PbH3Cl (space group Cmc21) was studied in PET-OMat-S+D3(BJ) (machine-learned potential), where its bulk modulus equals 11 GPa. Within DFT (r2SCAN), orthorhombic Sn$_{2}$GaAu$_{2}$ (space group Cmc2$_{1}$, orthorhombic) is found to have a bulk modulus of 71 GPa. Within PET-MAD-S 1.6 (machine-learned potential), Li2CdGeS4 (space group I-42m) is found to have a bulk modulus of 44 GPa. cubic VKN$_{2}$ (space group Fd-3m, cubic) was studied in PET-OMat-S+D3(BJ) (machine-learned potential), where its bulk modulus equals 108 GPa. Within DFT (PBEsol), hexagonal In$_{3}$LuC$_{3}$ (space group P6$_{3}$/mmc, hexagonal) is found to have a bulk modulus of 124 GPa. cubic TiZn$_{6}$O$_{8}$ (space group Fm-3m, cubic) was studied in rigid-ion Morse (force field), where its bulk modulus equals 154 GPa. Within MACE-MPA-0 (machine-learned potential), tetragonal Ag$_{2}$Ni$_{5}$Zr (space group I4/mmm, tetragonal) is found to have a bulk modulus of 148 GPa. Rh7Zn (space group Fm-3m) was studied in hybrid DFT (HSE06), where its bulk modulus equals 266 GPa. Within hybrid DFT (HSE06), cubic CoNi$_{2}$Si (space group F-43m, cubic) is found to have a bulk modulus of 247 GPa. ScIrCoSi (space group F-43m) was studied in PET-OMat-S (machine-learned potential), where its bulk modulus equals 185 GPa. monoclinic Al$_{3}$HfC$_{2}$N$_{2}$ (space group C2/m, monoclinic) was studied in PET-OMat-S (machine-learned potential), where its bulk modulus equals 199 GPa. Within PET-MAD-S 1.6 (machine-learned potential), orthorhombic CdCaBaAs$_{2}$ (space group Cmc2$_{1}$, orthorhombic) is found to have a bulk modulus of 43 GPa.